Relaxed structures from a DFT study of a Si vacancy near the interface of HfO2/SiO2 on Si0.75Ge0.25(001) strained to Si

They can include metastable forms and reference structures, such as a clean host or a free molecule. Learned potentials proposed many of the starting structures, and made any amorphous part.

A periodic cell (Ge22H4Hf33O130Si99, charge +1, net moment 1 μB), relaxed in r2SCAN:
288
Lattice="10.8885 0 0 0 10.8885 0 1.0626 -0.3853 38.1647" pbc="T T T"
O 2.865 2.707 0.108
Si 4.066 3.81 0.232
O 8.332 8.075 0.162
Si 9.492 9.217 0.212
Si 1.607 1.698 0.324
Si 2.012 7.005 0.289
Si 4.09 9.337 0.294
Si 7.216 6.926 0.407
Si 7.515 1.747 0.484
Si 9.157 3.513 0.494
Ge 2.838 0.001 1.549
Si 0.26 8.078 1.509
Si 8.523 -0.007 1.641
Si 5.694 2.712 1.621
Si 3.077 5.449 1.643
Ge 5.601 8.119 1.643
Ge 8.311 5.326 1.741
Ge 0.078 2.688 1.772
Si 4.31 1.31 2.948
Ge 1.569 4.144 3.002
Si 9.822 6.721 2.966
Si 1.54 9.456 2.98
Ge 7.034 9.55 2.978
Si 4.347 6.74 3.118
Si 9.783 1.224 3.182
Si 6.939 4.018 3.152
Si 5.626 -0.032 4.387
Si 8.372 2.637 4.449
Ge 2.943 2.668 4.365
Si 0.208 5.431 4.443
Si 2.928 8.132 4.385
Ge 8.415 8.089 4.353
Si 5.664 5.401 4.519
Si 0.276 10.774 4.479
Si 1.609 1.293 5.817
Si 6.993 1.288 5.769
Si 4.273 4.033 5.79
Si 9.762 4.013 5.81
Si 1.575 6.775 5.757
Si 7.056 6.754 5.83
Si 9.756 9.444 5.777
Si 4.304 9.476 5.792
Ge 5.616 2.634 7.15
Si 2.98 -0.031 7.19
Si 0.251 2.652 7.198
Ge 2.92 5.411 7.163
Si 8.409 5.382 7.183
Si 5.675 8.107 7.184
Ge 11.077 8.066 7.17
Ge 8.381 10.808 7.153
Si 9.763 1.281 8.546
Ge 1.576 9.477 8.545
Si 4.317 1.294 8.614
Si 1.621 4.014 8.589
Ge 6.987 4.034 8.558
Si 4.313 6.743 8.561
Si 9.738 6.699 8.594
Si 7.027 9.447 8.577
Si 5.704 -0.066 9.948
Si 11.059 -0.1 9.931
Ge 8.342 2.593 9.944
Si 11.146 5.381 9.934
Si 3.039 2.724 9.992
Si 5.58 5.352 9.966
Ge 2.969 8.105 9.976
Si 8.398 8.081 9.957
Si 1.601 1.294 11.128
Si 9.754 3.977 11.228
Si 6.87 6.78 11.267
Si 4.371 9.497 11.312
Si 7.025 1.216 11.419
Si 1.591 6.717 11.35
Si 9.73 9.415 11.379
Si 4.401 4.033 11.556
Ge 8.583 5.674 12.388
Ge 11.07 2.509 12.529
Ge 3.031 0.094 12.554
Si 11.166 8.104 12.722
Si 2.898 5.432 12.811
Ge 5.622 8.116 12.8
Si 8.341 10.699 12.799
Si 5.905 2.634 12.942
O 7.157 3.301 13.882
Si 1.646 9.614 13.906
Si 9.715 1.211 14.042
Ge 1.377 3.995 13.969
Si 9.74 6.798 14.127
Si 4.323 1.359 14.175
Si 4.108 6.914 14.228
Ge 6.968 9.442 14.383
Si 8.449 2.96 14.902
Si 10.22 4.684 15.004
Si 0.517 0.183 15.329
Si 2.602 2.514 15.3
Si 3.195 8.784 15.424
Si 5.021 10.394 15.478
Si 5.639 5.753 15.572
Si 8.171 7.729 15.628
O 7.082 6.51 15.747
O 1.568 1.348 15.799
O 7.937 2.542 16.399
H 10.514 4.812 16.429
O 3.063 3.343 16.613
O 11.117 10.247 16.71
H 5.335 -0.117 16.885
O 2.389 8.641 16.87
O 4.994 5.669 17.06
O 8.787 7.998 17.12
Si 1.2 9.393 17.72
Si 7.777 2.839 18.005
O 6.385 3.673 18.058
Si 2.568 3.412 18.162
O 1.048 4.006 18.23
O 10.052 5.963 18.214
O 9.197 3.523 18.448
Si 5.237 4.765 18.38
Si 9.706 7.523 18.396
O 11.107 8.323 18.413
O 2.662 1.922 18.744
Si 10.473 4.504 18.795
O 1.907 10.308 18.84
O 7.464 1.549 18.927
O 3.767 4.264 18.865
O 5.899 5.664 19.535
Si 2.03 0.794 19.702
O 8.898 7.775 19.798
O 11.426 1.334 20.056
O 6.641 10.157 20.07
Si 7.487 0.658 20.299
O 10.656 4.665 20.371
O 9.077 0.364 20.54
O 2.9 0.595 21.035
Si 6.378 5.238 21.027
Si 10.344 1.088 21.21
O 7.818 4.56 21.231
Si 9.161 8.039 21.389
Hf 6.004 8.872 21.422
O 5.28 4.187 21.627
O 6.998 1.328 21.685
O 6.395 6.717 21.715
O 10.37 8.974 21.682
O 3.258 5.795 21.809
Hf 9.685 4.498 22.021
O 4.171 8.268 22.038
O 10.008 2.461 22.073
O 9.288 6.63 22.238
O 7.841 8.659 22.212
O 2.83 3.181 22.32
O 1.563 7.742 22.269
Si 3.872 4.4 22.358
O 10.97 0.3 22.483
Si 3.022 7.225 22.514
O 5.397 10.324 22.685
Hf 3.125 1.069 22.949
O 11.281 4.867 23.298
Hf 0.682 9.258 23.251
O 2.568 9.988 23.425
Hf 7.566 6.697 23.527
Hf 6.568 0.92 23.614
O 4.883 1.998 23.715
O 1.555 1.841 23.866
O 3.819 4.636 24.011
O 6.462 5.051 23.972
Hf 10.411 1.558 24.122
O 8.384 2.02 24.12
O 8.848 4.906 24.115
O 3.344 7.242 24.186
O 5.875 7.659 24.243
Hf 1.824 3.859 24.325
Hf 4.442 9.235 24.259
O 11.466 7.853 24.787
Hf 10.423 6.066 24.899
O 10.631 10.617 24.881
O 8.742 7.499 24.961
O 6.22 10.211 24.991
Hf 5.028 5.954 25.144
O 3.701 0.371 25.185
Hf 7.484 3.64 25.17
O 10.982 3.106 25.406
O 1.374 5.509 25.622
O 6.568 1.712 25.662
Hf 4.534 2.223 25.862
O 2.702 3.029 26.037
O 5.572 4.04 26.08
Hf 2.153 7.349 26.151
O 3.711 8.809 26.159
O 6.707 6.282 26.478
O 3.751 6.059 26.661
O 8.597 9.789 26.67
O 9.785 6.014 26.772
Hf 6.812 -0.222 26.87
Hf 10.516 10.435 26.934
O 1.447 0.795 26.992
Hf 8.291 7.61 26.953
O 1.273 9.135 27.013
Hf 3.013 10.497 27.048
O 7.985 3.77 27.059
O 9.914 1.469 27.163
Hf 0.929 2.734 27.303
O 4.686 0.905 27.484
O 6.481 8.844 27.69
Hf 6.504 4.93 28.053
O 1.937 6.923 28.217
O 9.961 7.961 28.185
O 7.254 1.146 28.313
O 10.378 3.921 28.353
Hf 8.867 2.5 28.521
O 2.235 3.807 28.461
O 4.9 3.678 28.607
Hf 3.368 5.492 28.64
O 8.016 6.181 28.713
Hf 9.948 5.861 28.908
O 5.216 6.405 28.992
O 2.769 9.734 29.006
O 10.621 10.349 29.018
Hf 0.828 8.521 29.125
Hf 5.594 1.884 29.348
O 0.919 1.881 29.495
Hf 5.759 8.349 29.529
O 7.294 3.47 29.554
O 5.402 10.497 29.806
O 3.722 1.513 30.037
Hf 2.357 2.979 30.339
O 11.067 6.942 30.267
O 9.267 1.875 30.416
O 2.899 5.122 30.526
O 7.373 8.212 30.51
Hf 10.898 0.497 30.729
Hf 3.598 10.368 30.665
O 9.536 4.658 30.898
O 4.401 8.477 31.036
O 0.92 9.364 31.034
O 5.855 2.491 31.39
Hf 7.928 3.235 31.542
O 1.946 0.855 31.749
O 1.06 3.688 31.803
Si 10.578 4.497 32.113
Si 7.706 8.405 32.079
O 3.511 3.385 32.21
O 7.072 4.917 32.227
O 9.168 7.847 32.348
Hf 11.159 7.867 32.286
O 9.883 0.086 32.421
O 2.39 7.212 32.411
O 7.456 9.953 32.453
Hf 2.515 5.182 32.6
Si 4.832 2.596 32.661
O 7.813 1.704 32.791
O 11.231 5.812 32.776
O 6.501 7.586 32.9
O 3.207 9.833 32.852
O 4.254 1.116 33.037
Si 8.41 0.238 33.064
Si 2.743 0.47 33.136
O 4.722 5.94 33.085
Hf 4.051 7.949 33.105
O 9.769 3.571 33.216
Si 6.372 5.934 33.233
O 5.435 3.305 34.005
O 11.193 8.697 34.095
O 1.92 0.769 34.458
O 2.44 5.164 34.566
O 8.272 0.039 34.689
O 7.179 5.828 34.653
Si 9.983 3.411 34.873
O 3.418 7.582 34.972
O 11.509 2.867 35.23
O 8.799 2.476 35.426
O 9.634 4.885 35.425
O 9.258 7.44 35.412
O 3.491 2.516 35.5
Si 5.118 2.767 35.525
Si 10.761 8.101 35.52
Si 1.957 1.94 35.584
Si 8.484 6.031 35.609
Si 2.444 6.413 35.586
Si 7.812 1.208 35.7
O 6.2 1.537 35.658
O 11.827 6.942 35.887
O 5.454 3.742 36.799
O 10.817 9.162 36.789
O 1.864 1.233 37.047
O 2.853 5.821 37.056
O 7.87 5.939 37.116
O 8.125 0.726 37.208
H 5.816 9.527 37.26
H 10.728 3.579 37.351
O 4.037 7.856 37.99

A periodic cell (Ge22H4Hf33O130Si99, charge -2), relaxed in r2SCAN:
288
Lattice="10.8885 0 0 0 10.8885 0 1.0626 -0.3853 38.1647" pbc="T T T"
O 2.822 2.719 0.039
O 8.291 8.089 0.091
Si 4.022 3.818 0.234
Si 9.45 9.23 0.213
Si 1.573 1.707 0.324
Si 1.97 7.017 0.305
Si 4.044 9.342 0.295
Si 7.18 6.944 0.403
Si 7.47 1.756 0.497
Si 9.11 3.521 0.493
Ge 2.794 0.009 1.547
Si 0.212 8.089 1.508
Si 8.474 -0.002 1.642
Si 5.641 2.721 1.614
Si 3.032 5.454 1.645
Ge 5.561 8.13 1.64
Ge 8.269 5.344 1.731
Ge 10.929 2.701 1.763
Si 4.259 1.324 2.951
Ge 1.524 4.153 3.011
Si 9.773 6.737 2.97
Si 1.488 9.471 2.979
Ge 6.99 9.557 2.989
Si 6.883 4.039 3.136
Si 4.306 6.747 3.117
Si 9.735 1.238 3.175
Si 5.576 -0.016 4.386
Ge 2.897 2.677 4.377
Si 8.308 2.653 4.428
Si 0.158 5.447 4.444
Si 2.878 8.139 4.375
Ge 8.368 8.098 4.368
Si 5.616 5.409 4.525
Si 0.219 10.785 4.48
Si 1.547 1.305 5.82
Si 6.941 1.309 5.765
Si 4.227 4.042 5.804
Si 9.685 4.032 5.789
Si 1.531 6.789 5.76
Si 7.004 6.765 5.843
Si 4.249 9.484 5.78
Si 9.705 9.46 5.793
Ge 8.311 -0.064 7.157
Si 2.927 -0.027 7.179
Ge 5.577 2.649 7.168
Si 11.048 2.672 7.171
Ge 2.864 5.416 7.173
Si 8.358 5.394 7.196
Si 5.616 8.129 7.184
Ge 11.032 8.075 7.181
Si 9.681 1.317 8.544
Si 4.256 1.289 8.606
Si 1.501 4.035 8.559
Ge 6.941 4.053 8.587
Si 9.693 6.717 8.61
Si 4.274 6.75 8.565
Ge 1.533 9.491 8.557
Si 6.964 9.465 8.59
Si 10.986 -0.072 9.904
Si 2.911 2.723 9.906
Si 8.304 8.073 9.948
Si 5.662 -0.032 9.975
Ge 8.305 2.628 9.992
Si 5.543 5.388 9.991
Si 11.064 5.371 9.974
Ge 2.928 8.105 9.985
Si 1.529 1.296 11.121
Si 9.635 4.082 11.308
Si 6.973 6.687 11.312
Si 9.653 9.445 11.326
Si 4.344 9.479 11.332
Si 4.257 3.979 11.423
Si 1.539 6.733 11.367
Si 6.893 1.336 11.466
Ge 2.935 0.051 12.541
Ge 11.008 2.566 12.49
Si 11.06 8.122 12.688
Si 8.269 10.754 12.736
Ge 8.143 5.238 12.801
Si 2.912 5.421 12.771
Ge 5.658 8.048 12.762
Si 5.761 2.87 12.905
Ge 1.355 4.017 13.93
Si 1.6 9.531 13.882
Si 9.618 1.3 13.975
Si 4.264 1.374 14.026
Si 9.631 6.804 13.968
Si 4.383 6.629 14.244
Ge 6.976 9.459 14.334
O 8.501 2.408 14.469
Si 2.561 2.486 15.219
Si 10.429 4.997 15.157
Si 0.464 0.171 15.305
Si 8.23 3.809 15.302
Si 3.274 8.632 15.325
Si 4.982 10.393 15.333
Si 6.248 5.362 15.474
Si 8.25 7.797 15.597
O 1.514 1.345 15.778
O 7.097 6.7 15.959
H 11.111 5.406 16.402
O 3.007 3.317 16.568
O 11.168 10.219 16.728
H 5.227 -0.127 16.764
O 8.027 3.028 16.783
O 2.477 8.604 16.823
O 5.434 5.021 16.889
O 8.924 8.071 17.112
Si 1.287 9.338 17.653
Si 2.608 3.405 18.115
O 1.103 4.017 18.337
O 9.992 5.926 18.302
Si 7.914 2.886 18.352
Si 5.357 4.626 18.418
Si 9.786 7.533 18.365
O 11.236 8.248 18.417
O 2.711 1.922 18.742
O 6.487 3.522 18.826
O 3.818 4.257 18.816
O 1.985 10.256 18.815
Si 10.577 4.556 18.94
O 7.72 1.389 18.95
O 9.333 3.477 18.956
O 5.836 5.778 19.49
Si 2.076 0.756 19.628
O 9.004 7.822 19.813
O 0.569 1.272 20.006
O 6.709 10.101 20.094
Si 7.587 0.574 20.33
O 10.865 4.878 20.498
O 9.143 0.25 20.72
Si 6.376 5.264 20.94
O 2.926 0.588 21.003
Si 10.433 1.061 21.204
O 7.839 4.651 21.25
Si 9.205 8.043 21.399
Hf 6.024 8.824 21.399
O 5.301 4.209 21.595
O 7.036 1.302 21.676
O 6.374 6.71 21.712
O 3.259 5.798 21.822
O 10.362 9.007 21.806
O 10.079 2.455 22.046
Hf 9.725 4.508 21.98
O 4.181 8.27 22.082
O 7.849 8.615 22.215
O 2.849 3.185 22.301
Si 3.896 4.4 22.33
O 9.345 6.638 22.271
O 1.575 7.748 22.305
O 11.146 0.339 22.481
Si 3.032 7.222 22.531
O 5.446 10.292 22.678
Hf 3.128 1.071 22.89
O 11.296 4.85 23.324
Hf 0.725 9.28 23.287
O 2.623 9.997 23.443
Hf 7.585 6.658 23.481
Hf 6.593 0.904 23.581
O 4.896 1.966 23.685
O 1.616 1.865 23.906
O 3.856 4.617 23.998
O 6.481 5.025 23.987
Hf 10.46 1.584 24.087
O 8.424 2.015 24.109
O 8.87 4.896 24.11
O 3.356 7.225 24.206
O 5.896 7.631 24.244
Hf 4.481 9.223 24.248
Hf 1.86 3.872 24.329
O 11.479 7.868 24.819
O 10.648 -0.244 24.873
Hf 10.438 6.076 24.877
O 8.734 7.482 24.948
O 6.25 10.2 24.987
Hf 5.05 5.943 25.142
O 3.735 0.365 25.221
Hf 7.517 3.628 25.159
O 11.005 3.097 25.414
O 6.59 1.708 25.64
O 1.385 5.516 25.629
Hf 4.55 2.216 25.83
O 2.732 3.044 26.055
O 5.6 4.031 26.098
Hf 2.177 7.35 26.157
O 3.734 8.806 26.165
O 6.708 6.295 26.492
O 3.769 6.045 26.663
O 8.623 9.789 26.66
O 9.794 6.019 26.757
Hf 6.845 -0.209 26.852
Hf 8.306 7.606 26.931
Hf 10.543 10.443 26.925
O 1.472 0.797 26.994
O 1.299 9.146 27.02
Hf 3.045 10.501 27.047
O 8.006 3.775 27.056
O 9.935 1.47 27.179
Hf 0.951 2.736 27.299
O 4.71 0.935 27.49
O 6.491 8.87 27.686
Hf 6.517 4.932 28.044
O 1.965 6.935 28.223
O 9.982 7.963 28.173
O 7.271 1.158 28.306
O 10.397 3.93 28.346
Hf 8.886 2.511 28.52
O 2.24 3.818 28.466
O 4.906 3.711 28.629
Hf 3.392 5.492 28.645
O 8.033 6.183 28.706
Hf 9.963 5.869 28.895
O 5.231 6.423 28.994
O 2.788 9.744 29.019
O 10.632 10.352 29.011
Hf 0.842 8.526 29.125
Hf 5.602 1.897 29.337
O 0.925 1.885 29.49
O 7.303 3.472 29.548
Hf 5.761 8.366 29.518
O 5.421 10.524 29.815
O 3.727 1.529 30.025
Hf 2.359 2.988 30.338
O 11.079 6.943 30.256
O 9.279 1.885 30.413
O 2.904 5.129 30.527
O 7.376 8.219 30.493
Hf 10.902 0.501 30.725
Hf 3.618 10.389 30.672
O 9.537 4.67 30.881
O 4.413 8.496 31.033
O 0.906 9.368 31.033
O 5.848 2.51 31.381
Hf 7.928 3.245 31.54
O 1.946 0.859 31.734
O 1.052 3.692 31.795
Si 10.571 4.504 32.103
Si 7.705 8.404 32.065
O 3.499 3.385 32.207
O 7.063 4.93 32.202
O 9.165 7.838 32.322
Hf 11.157 7.874 32.293
O 9.878 0.096 32.412
O 2.385 7.219 32.399
O 7.46 9.951 32.438
Hf 2.508 5.187 32.604
Si 4.827 2.603 32.656
O 7.8 1.699 32.758
O 11.227 5.816 32.766
O 3.197 9.837 32.844
O 6.497 7.589 32.882
O 4.252 1.111 33
Si 8.404 0.242 33.058
Si 2.736 0.476 33.13
O 4.716 5.947 33.068
Hf 4.042 7.953 33.108
O 9.745 3.581 33.193
Si 6.365 5.937 33.221
O 5.426 3.312 33.994
O 11.166 8.721 34.08
O 1.9 0.775 34.437
O 2.441 5.179 34.556
O 7.168 5.83 34.632
O 8.252 0.049 34.676
Si 9.961 3.419 34.865
O 3.406 7.588 34.955
O 11.492 2.874 35.184
O 3.468 2.521 35.446
O 8.766 2.485 35.381
O 9.616 4.899 35.394
O 9.237 7.449 35.367
Si 5.096 2.776 35.525
Si 10.734 8.12 35.515
O 6.175 1.538 35.626
Si 1.936 1.945 35.577
Si 8.465 6.043 35.607
Si 2.427 6.424 35.593
Si 7.788 1.216 35.7
O 11.802 6.95 35.83
O 5.426 3.754 36.781
O 10.796 9.173 36.771
O 1.835 1.238 37.021
O 2.814 5.834 37.052
O 7.841 5.952 37.094
O 8.106 0.741 37.192
H 5.757 9.526 37.245
H 10.648 3.548 37.321
O 3.994 7.86 37.965

A periodic cell (Ge22H4Hf33O130Si99), relaxed in r2SCAN:
288
Lattice="10.8885 0 0 0 10.8885 0 1.0626 -0.3853 38.1647" pbc="T T T"
O 2.816 2.749 0.09
O 8.283 8.118 0.137
Si 4.026 3.842 0.231
Si 9.452 9.25 0.208
Si 1.568 1.731 0.33
Si 1.974 7.038 0.295
Si 4.043 9.373 0.298
Si 7.176 6.961 0.402
Si 7.477 1.78 0.49
Si 9.112 3.548 0.497
Si 0.214 8.11 1.506
Ge 2.792 0.037 1.555
Si 8.482 0.027 1.643
Si 5.649 2.747 1.616
Si 3.039 5.484 1.645
Ge 5.557 8.153 1.641
Ge 8.263 5.364 1.74
Ge 10.923 2.726 1.774
Si 4.263 1.354 2.947
Ge 1.524 4.187 3.005
Si 9.77 6.761 2.963
Si 1.484 9.496 2.981
Ge 6.988 9.588 2.979
Si 4.3 6.78 3.124
Si 9.729 1.268 3.189
Si 6.88 4.063 3.151
Si 5.576 0.016 4.381
Ge 2.898 2.71 4.365
Si 0.157 5.479 4.44
Ge 8.366 8.126 4.354
Si 2.872 8.171 4.384
Si 8.306 2.683 4.45
Si 5.609 5.442 4.533
Si 0.218 10.812 4.484
Si 1.558 1.338 5.811
Si 6.93 1.334 5.779
Si 4.213 4.073 5.807
Si 9.696 4.071 5.797
Si 1.514 6.825 5.766
Si 7.003 6.804 5.838
Si 4.245 9.528 5.777
Si 9.701 9.478 5.786
Ge 8.312 -0.05 7.15
Si 2.924 0.01 7.187
Ge 5.555 2.677 7.175
Si 11.067 2.698 7.164
Ge 2.839 5.446 7.172
Si 8.37 5.447 7.193
Ge 11.029 8.119 7.199
Si 5.612 8.175 7.171
Si 9.72 1.309 8.51
Ge 6.954 4.084 8.548
Si 4.242 6.811 8.526
Si 4.231 1.33 8.634
Si 1.49 4.065 8.581
Si 9.685 6.771 8.635
Ge 1.528 9.543 8.577
Si 6.959 9.496 8.593
Ge 8.342 2.629 9.901
Si 5.546 5.457 9.895
Si 5.638 -0.018 9.976
Si 10.999 -0.026 9.957
Si 2.867 2.741 9.958
Si 11.048 5.411 9.993
Ge 2.913 8.146 9.99
Si 8.322 8.154 9.986
Si 1.462 1.371 11.248
Si 9.636 4.027 11.279
Si 4.258 4.112 11.337
Si 6.903 6.767 11.259
Si 6.994 1.319 11.388
Si 1.522 6.773 11.376
Si 4.325 9.514 11.351
Si 9.647 9.536 11.409
Ge 2.944 0.1 12.579
Si 5.805 2.892 12.649
Ge 8.032 5.172 12.597
Ge 10.916 2.627 12.681
Si 10.99 8.098 12.713
Si 2.946 5.487 12.756
Ge 5.657 8.102 12.782
Si 8.301 -0.002 12.88
Ge 1.484 4.058 13.94
Si 1.565 9.544 13.921
Si 9.524 6.674 13.985
Si 4.378 1.434 14.071
Si 9.516 1.447 14.312
Si 4.368 6.7 14.253
Ge 7.002 9.473 14.357
Si 2.651 2.512 15.236
Si 10.796 5.21 15.242
Si 0.478 0.202 15.363
O 7.049 4.165 15.42
Si 3.264 8.681 15.358
Si 5.028 10.416 15.373
Si 6.063 5.498 15.628
Si 8.231 7.777 15.628
O 1.608 1.338 15.703
Si 8.373 3.194 15.793
O 9.712 4.149 15.924
O 7.045 6.728 16.014
H 0.656 5.953 16.283
O 3.066 3.302 16.596
H 5.269 -0.086 16.796
O 2.495 8.626 16.84
O 11.217 10.269 16.783
O 5.163 5.254 16.953
O 8.965 8.06 17.079
Si 1.305 9.338 17.709
Si 7.896 2.729 18.101
Si 2.58 3.353 18.135
O 1.064 3.962 18.23
O 10.018 5.891 18.193
O 6.417 3.397 18.323
Si 5.296 4.562 18.395
Si 9.805 7.488 18.355
O 11.248 8.215 18.39
O 2.665 1.854 18.705
O 9.26 3.429 18.72
Si 10.518 4.482 18.837
O 7.658 1.327 18.886
O 3.785 4.178 18.87
O 2.004 10.208 18.881
O 5.932 5.568 19.492
Si 2.076 0.727 19.682
O 9.013 7.758 19.776
O 0.567 1.238 20.028
O 6.697 10.052 20.074
Si 7.565 0.536 20.303
O 10.772 4.747 20.4
O 9.133 0.236 20.651
O 2.944 0.586 21.03
Si 6.408 5.178 20.994
Si 10.408 1.024 21.215
O 7.856 4.529 21.252
Si 9.219 7.998 21.373
Hf 6.032 8.795 21.421
O 7.028 1.264 21.648
O 5.31 4.14 21.622
O 6.408 6.658 21.681
O 10.398 8.95 21.735
O 3.292 5.759 21.818
O 10.072 2.419 22.047
Hf 9.742 4.465 21.995
O 4.187 8.233 22.045
O 9.34 6.588 22.226
O 7.877 8.583 22.194
O 2.85 3.154 22.325
O 1.585 7.698 22.296
Si 3.905 4.361 22.356
O 11.084 0.282 22.492
Si 3.048 7.186 22.523
O 5.447 10.27 22.677
Hf 3.143 1.042 22.939
O 11.314 4.83 23.307
Hf 0.723 9.23 23.271
O 2.615 9.955 23.43
Hf 7.607 6.646 23.49
Hf 6.6 0.886 23.581
O 4.913 1.956 23.69
O 1.599 1.824 23.898
O 3.86 4.594 24.014
O 6.494 5.015 23.975
Hf 10.453 1.54 24.11
O 8.421 1.989 24.097
O 8.884 4.873 24.104
O 3.377 7.204 24.196
O 5.911 7.622 24.211
Hf 4.481 9.202 24.25
Hf 1.86 3.838 24.335
O 11.49 7.829 24.807
Hf 10.451 6.039 24.893
O 8.758 7.46 24.943
O 10.654 10.601 24.88
O 6.246 10.188 24.985
Hf 5.062 5.93 25.139
O 3.728 0.354 25.19
Hf 7.521 3.607 25.158
O 11.006 3.08 25.411
O 6.599 1.69 25.641
O 1.4 5.486 25.63
Hf 4.563 2.203 25.842
O 2.735 3.011 26.052
O 5.607 4.017 26.084
Hf 2.185 7.326 26.157
O 3.74 8.79 26.156
O 6.719 6.279 26.48
O 3.783 6.032 26.661
O 8.622 9.767 26.658
O 9.803 5.996 26.764
Hf 6.844 -0.23 26.856
Hf 8.315 7.591 26.935
Hf 10.541 10.416 26.934
O 1.469 0.777 26.993
O 1.304 9.122 27.013
Hf 3.041 10.483 27.039
O 8.011 3.758 27.051
O 9.933 1.448 27.17
Hf 0.953 2.715 27.306
O 4.71 0.905 27.479
O 6.496 8.846 27.687
Hf 6.525 4.918 28.043
O 1.969 6.912 28.219
O 9.991 7.949 28.168
O 7.27 1.139 28.307
O 10.398 3.91 28.351
Hf 8.887 2.489 28.518
O 2.248 3.797 28.466
O 4.915 3.684 28.613
Hf 3.399 5.473 28.643
O 8.039 6.172 28.703
Hf 9.969 5.851 28.901
O 5.24 6.402 28.994
O 2.793 9.727 29.006
O 10.637 10.334 29.017
Hf 0.853 8.51 29.123
Hf 5.606 1.877 29.342
O 0.929 1.869 29.491
O 7.308 3.46 29.547
Hf 5.768 8.349 29.521
O 5.418 10.505 29.812
O 3.731 1.514 30.029
Hf 2.362 2.973 30.344
O 11.082 6.935 30.26
O 9.281 1.869 30.414
O 2.91 5.116 30.527
O 7.383 8.214 30.499
Hf 10.906 0.488 30.728
Hf 3.612 10.371 30.666
O 9.543 4.659 30.887
O 4.413 8.481 31.033
O 0.93 9.359 31.032
O 5.856 2.496 31.385
Hf 7.934 3.235 31.537
O 1.952 0.856 31.744
O 1.059 3.687 31.802
Si 10.579 4.5 32.108
Si 7.711 8.4 32.071
O 3.508 3.379 32.211
O 7.072 4.917 32.214
O 9.172 7.837 32.333
Hf 11.165 7.868 32.287
O 9.886 0.083 32.419
O 2.393 7.211 32.404
O 7.464 9.946 32.452
Hf 2.517 5.182 32.602
Si 4.835 2.596 32.658
O 7.814 1.699 32.774
O 11.234 5.813 32.77
O 3.208 9.834 32.849
O 6.504 7.582 32.886
O 4.26 1.113 33.027
Si 8.412 0.237 33.064
Si 2.746 0.472 33.135
O 4.721 5.94 33.077
Hf 4.052 7.949 33.103
O 9.757 3.58 33.206
Si 6.371 5.931 33.224
O 5.431 3.312 34
O 11.182 8.711 34.085
O 1.915 0.774 34.45
O 2.438 5.177 34.565
O 7.174 5.828 34.642
O 8.262 0.05 34.688
Si 9.969 3.421 34.868
O 3.414 7.59 34.962
O 11.496 2.875 35.21
O 8.778 2.49 35.406
O 9.623 4.898 35.414
O 9.246 7.451 35.391
O 3.476 2.524 35.479
Si 5.103 2.779 35.524
Si 10.745 8.119 35.514
O 6.184 1.546 35.648
Si 1.942 1.948 35.579
Si 8.473 6.044 35.606
Si 2.435 6.428 35.587
Si 7.796 1.221 35.699
O 11.815 6.959 35.866
O 5.43 3.759 36.791
O 10.794 9.181 36.776
O 1.838 1.251 37.039
O 2.833 5.845 37.058
O 7.849 5.963 37.105
O 8.107 0.751 37.205
H 10.675 3.601 37.344
H 5.763 9.565 37.261
O 3.988 7.895 37.982
